First-principles data

Task: estimate the r2SCAN+rVV10 result for the (0001) surface of ScHf2Ge4VSe12 (P3).
Answer: E_surf 0.15 J/m²

Q: What does DFT-r2SCAN give for the rhombohedral BiYO₃ (011̄2) surface (R3c, No. 161)?
A: The E_surf is 0.77 J/m².

Q: What does DFT-r2SCAN give for the trigonal Be₁₉SiS₁₉ (101̄1) surface (P3, No. 143)?
A: The E_surf is 0.88 J/m².

Q: What does DFT-r2SCAN give for the hexagonal In₂BP₃O₁₂ (0001) surface (P6₃/m, No. 176)?
A: The E_surf is 0.83 J/m².

Task: estimate the DFT-r2SCAN result for the triclinic Al₇Ga₈ZnCu₁₅SrTe₃₂ (11̄0) surface (P1, No. 1).
Answer: E_surf 0.34 J/m²

Q: What does DFT-r2SCAN give for the cubic Pd₆Ni₁₀B (211) surface (Im3̄m, No. 229)?
A: The E_surf is 1.83 J/m².

Q: What does DFT-r2SCAN give for the trigonal Os₂Re₆HfScHo₂ (011̄2) surface (P3m1, No. 156)?
A: The E_surf is 2.65 J/m².

Task: estimate the DFT-r2SCAN result for the hexagonal Sc₂CS (0001) surface (P6₃/mmc, No. 194).
Answer: E_surf 1.58 J/m²

Q: What does DFT-r2SCAN give for the (210) surface of MgAl2SiP4 (Pmn21)?
A: The E_surf is 0.86 J/m².

Q: What does DFT-r2SCAN give for the tetragonal Pt₄BaLi₈ (110) surface (I4/mmm, No. 139)?
A: The E_surf is 0.66 J/m².

Task: estimate the DFT-r2SCAN result for the triclinic Bi₁₃Tm₃O₂₄ (011̄) surface (P1, No. 1) (remark: perhaps lowered by a distortion).
Answer: E_surf 0.44 J/m²

Task: estimate the r2SCAN+rVV10 result for the (320) surface of ZnTiN2 (Pna21) (remark: may be polar).
Answer: E_surf 2.07 J/m²

Task: estimate the DFT-r2SCAN result for the monoclinic GaZnMgSbN₄ (110) surface (Pc, No. 7).
Answer: E_surf 1.39 J/m²

Q: What does DFT-r2SCAN give for the trigonal Pt₂Ge (112̄1) surface (P3̄, No. 147)?
A: The E_surf is 1.31 J/m².

Measurements on InP (F-43m) find a surface energy of 0.86 J/m² (single crystal, (110) face, indentation bend fracture).
Q: What does r2SCAN+rVV10 give for the cubic indium monophosphide (311) surface (F4̄3m, No. 216) (remark: may be polar)?
A: The E_surf is 1.03 J/m².

Q: What does r2SCAN+rVV10 give for the monoclinic AlCdMg₂LiS₅ (101̄) surface (C2, No. 5)?
A: The E_surf is 0.74 J/m².

Task: estimate the r2SCAN+rVV10 result for the (110) facet of monoclinic barium hexathiodiphosphate(IV) (P2₁/c, No. 14).
Answer: E_surf 0.33 J/m²

Q: What does r2SCAN+U+rVV10 give for the monoclinic CuLiO₂ (100) surface (P2₁/m, No. 11)?
A: The E_surf is 0.31 J/m².

Task: estimate the DFT-r2SCAN result for the monoclinic MoTa₃₅N₁₈ (112̄) surface (Cm, No. 8).
Answer: E_surf 3.13 J/m²

Task: estimate the DFT-r2SCAN result for the monoclinic zirconium monosulfide (101) surface (C2/m, No. 12).
Answer: E_surf 0.76 J/m²

Q: What does DFT-r2SCAN give for the tetragonal ordered Mg₀.₅Cd₀.₅Se (100) surface (P4̄m2, No. 115)?
A: The E_surf is 0.45 J/m².

Q: What does DFT-r2SCAN give for the (001) surface of Al3F11 (P21/c)?
A: The E_surf is 0.84 J/m².

Task: estimate the DFT-r2SCAN result for the orthorhombic ZnCu₂LaCaSrSi₃ (110) surface (Ama2, No. 40).
Answer: E_surf 1.00 J/m²

Q: What does r2SCAN+rVV10 give for the orthorhombic IrNiGe₂ (101) surface (Pmn2₁, No. 31) (non-spin-polarized)?
A: The E_surf is 1.81 J/m².

Q: What does r2SCAN+rVV10 give for the (001) surface of RhZn2Ga (Cmme)?
A: The E_surf is 1.58 J/m².

Task: estimate the DFT-PBEsol result for the cubic Al₂RuLi (110) surface (Fm3̄m, No. 225).
Answer: E_surf 1.56 J/m²

Task: estimate the DFT-r2SCAN result for the tetragonal Ru₅WSc₄ (132) surface (P4/m, No. 83).
Answer: E_surf 2.45 J/m²

Q: What does r2SCAN+rVV10 give for the (131) surface of Tl2WO4 (Fddd)?
A: The E_surf is 0.26 J/m².

Q: What does r2SCAN+rVV10 give for the orthorhombic AuYBaTe₃ (011) surface (Cmcm, No. 63)?
A: The E_surf is 0.48 J/m².

Q: What does DFT-r2SCAN give for the cubic AlRu₂Sc (210) surface (Fm3̄m, No. 225)?
A: The E_surf is 2.08 J/m².

Q: What does DFT-r2SCAN give for the orthorhombic tricobalt boride (111) surface (Pnma, No. 62)?
A: The E_surf is 2.67 J/m².

Q: What does r2SCAN+rVV10 give for the (10-11) surface of Sr6WO6F6 (R-3)?
A: The E_surf is 0.86 J/m².